DFT results

Crystal, Space group, System, Method, Result
Cu3Sn, P6_3/mmc, -, PBEsol, density of states within about 0.4 eV of the Fermi energy 0.258 states/eV per atom
CuTaO3, R-3c, "(11-20) face, 10.3 Å slab", PBEsol, CBM depth below vacuum 4.5 eV
FeB (iron monoboride), Cmcm, "(001) face, 7.4 Å slab", PBEsol, mean NN distance 1.932 angstrom; geometric slab thickness excluding atomic radii 5.833 angstrom; shortest interatomic distance 1.781 angstrom
Mg2SO, P4/mmm, "(110) face, 9.7 Å slab", PBE, mean NN distance 2.239 angstrom; geometric slab thickness excluding atomic radii 7.991 angstrom; shortest interatomic distance 2.027 angstrom